Computed values

| formula | symmetry | system | functional | result |
|---|---|---|---|---|
| HfRhPdCu | Pmmm | - | PET-OMat-S (machine-learned potential) | lowest zone-centre optic mode frequency (negative when imaginary) 118.2 cm-1 |
| KNa4CuO2Se | P4/mmm | +3% uniaxial strain along [001], other dimensions held | r2SCAN | lowest zone-centre optic mode frequency (negative when imaginary) 70.06 cm-1; mean electronic dielectric constant ε∞ 3.330; directionally averaged long-wavelength refractive index 1.825 |
| PtPbPO6 | P312 | - | PBEsol | lowest zone-centre optic mode frequency (negative when imaginary) 84.64 cm-1 |
| LaMo2Si2C | P4/mmm | +1.6% uniaxial strain along [110] | r2SCAN | lowest zone-centre optic mode frequency (negative when imaginary) 118.0 cm-1 |